With phonons at Γ and the response to a field (r2SCAN), we obtain for YVO4 (I41/amd) a static relative permittivity supplied to AMSET of 11.2 and an effective PO phonon energy ħω_PO of 62 meV.
Calculations on Cd2SSe (I-42d) (temperature: 300, bands: hse06, carriers: electrons, doping: 19) with phonons at Γ and the response to a field (r2SCAN+rVV10) yield a static relative permittivity supplied to AMSET of 9.4 and an effective PO phonon energy ħω_PO of 30 meV.
With phonons at Γ and the response to a field (r2SCAN+rVV10), we obtain for Sn2O3 (tin sesquioxide) (R-3) (temperature: 300, carriers: holes, doping: 19) a static relative permittivity supplied to AMSET of 9.2 and an effective PO phonon energy ħω_PO of 59 meV.
With phonons at Γ and the response to a field (r2SCAN+U), we obtain for Mg2Ni3O8 (C2/m) a static relative permittivity supplied to AMSET of 11.6 and an effective PO phonon energy ħω_PO of 63 meV.
With phonons at Γ and the response to a field (r2SCAN+rVV10), we obtain for CuGaS4Zn2 (I-42m) a static relative permittivity supplied to AMSET of 8.9 and an effective PO phonon energy ħω_PO of 41 meV.
Calculations on NbO4Ta (C2/m) with phonons at Γ and the response to a field (r2SCAN) yield a static relative permittivity supplied to AMSET of 15.3 and an effective PO phonon energy ħω_PO of 68 meV.
With phonons at Γ and the response to a field (r2SCAN), we obtain for HgCd3S4 (Pmn21) a static relative permittivity supplied to AMSET of 11.0 and an effective PO phonon energy ħω_PO of 29 meV.
Calculations on B3Ba5CNO9 (C2221) with phonons at Γ and the response to a field (r2SCAN) yield a static relative permittivity supplied to AMSET of 11.7 and an effective PO phonon energy ħω_PO of 37 meV.